Simulation summary

With r²SCAN, we obtain for Zr4Cu (I4/m) a magnitude of C_Q(Cu) of 11.2 MHz and a highest zero-field quadrupole resonance frequency of the Cu nuclei of 5.59 MHz.
Calculations on orthorhombic C5H9O4PS (Pna21) with r2SCAN + SOC yield a SOC-induced valence-band spin splitting of 0.00 meV and a conduction-electron spin splitting of 0.00 meV.